DFT results

TiNb<sub>2</sub>Mo<sub>4</sub>Al (R-3m), neutral Al on the Nb site, 32-atom supercell, referenced to the pure elements; r²SCAN; defect formation enthalpy ΔH<sub>f</sub> -0.05 eV
Pb<sub>3</sub>CdSSe<sub>3</sub>, neutral Se on the S site in a sheet, 32 atoms per supercell; r²SCAN (remark: doubtful); EA 3.30 eV
VIr<sub>2</sub>Co (P4/mmm), neutral missing Ir atom, 32-atom supercell, referenced to the pure elements; r2SCAN-L (remark: doubtful: it includes the strain energy of another functional's geometry); defect formation enthalpy ΔH<sub>f</sub> 2.68 eV
Fe<sub>3</sub>Ir, (100)-oriented film, approximately 8 Å in thickness, {0001}-oriented in the parent hexagonal frame, ruthenium in place of the outermost iron; PBEsol+DMFT; maximum long-time d-shell magnetic moment in the paramagnetic phase 0.664 Bohr magnetons; largest instantaneous d-shell magnetic moment 1.952 Bohr magnetons; m*/m<sub>band</sub> 1.459
rock-salt ScSe (Fm-3m); r²SCAN; lattice parameter a 5.468 Å; density ρ 5.034 g/cc; average nearest-neighbor distance ⟨d<sub>NN</sub>⟩ 2.734 Å; mean nearest-neighbour (NN) distance of selenium for a coordination number of 6 2.734 Å [observed: a = 5.398 Å (NaCl type, 298 K)]
Cu3Au-type MgPt<sub>3</sub>; r²SCAN; compression modulus 206 GPa
Sr<sub>3</sub>Pd<sub>2</sub>Sn<sub>3</sub> (C2/m), (010) surface, 9.3 Å slab; HSE12s; electron work function 2.81 eV
ordered V<sub>3</sub>Sn<sub>0.5</sub>Ge<sub>0.5</sub> (Pm-3), Sn-site Ga, substitution level 1/4; LDA; density of states N(E) averaged over approximately E<sub>F</sub> ± 0.4 eV 1.362 states/eV per atom